First-principles data

We ran DFT-HSE06 on Al1 B1 Ga1 In1 P4 [Pm, no. 6] and found that its ΔH_mix relative to InGa2AlP4 (Pm) and InB2AlP4 (Pm) is 20.09 meV per atom.